When Mg₂Cu₂Li₂PH₄Cl₉ (P1) is calculated with HSE06, the computed band-gap energy is 4.45 eV. We ran r2SCAN on CoTaGe (1 1 0) (F4̄3m) (no spin) and found that its surface energy is 2.82 J m⁻². We ran r2SCAN on the (111) surface of LiSiB (F-43m) (remark: may be polar) and found that its surface energy is 1.88 J m⁻². When Al₃NdC₃ (P6₃/mmc) is calculated with r2SCAN, the density is 4.71 g/cm³, the energy relative to competing phases is 10 meV/atom and the electronic density of states at the Fermi level N(E_F) is 0.05 per eV per atom. We ran G0W0@r²SCAN on strontium pyrotantalate (Sr₂Ta₂O₇) (Cmcm) and found that its computed E_g^QP (G₀W₀) is 5.09 eV. Experimentally, it has a band gap of 4.5 eV. When BeSrBa₂O₄ (P3̄c1) is calculated with r²SCAN+rVV10, the density is 5.53 g/cm³, the energy relative to competing phases is 22 meV/atom and the atomisation energy per atom is 5.66 eV atom⁻¹. We ran r²SCAN+rVV10 on the (2 2 1) surface of aurous iodide (AuI) (Cmcm) and found that its surface energy is 0.23 J m⁻². We ran r2SCAN on LiInS2 (I41/amd) and found that its high-frequency dielectric constant ε_∞ (r2SCAN) is 6.78. When OsMgB₂ (1 1 1) (Pnma) is calculated with r2SCAN, the surface energy is 2.03 J m⁻². We ran r2SCAN on IrCo₃ (101̄0) (P6₃/mmc) and found that its surface energy is 2.24 J m⁻². When CuRb₂SbSe₄ (I4̄) is calculated with HSE06, the computed band-gap energy is 1.52 eV. When Ba3Sc2Te2O12 (P-6m2) is calculated with r2SCAN, the atomic volume is 15.5 Å3/atom. We ran r2SCAN on Hg₄Sc₅B₈ (0001) (P3̄m1) and found that its work function φ is 4.43 eV. When ordered Mg₀.₂₅Cd₀.₇₅S (Pm3̄m) is calculated with r²SCAN+rVV10, the atomic volume is 19.5 Å3/atom. When SnSr₄NaSe₄ (I4̄) is calculated with r²SCANh, the computed band-gap energy is 1.91 eV. When ordered GaSb₀.₅As₀.₅ (1 0 0) (Pna2₁) is calculated with r²SCAN+rVV10 (remark: on (100), with the saddle 0.02 eV below the gas), the H₂O dissociation barrier starting from the gas-phase molecule at the DFT level used is 0.00 eV.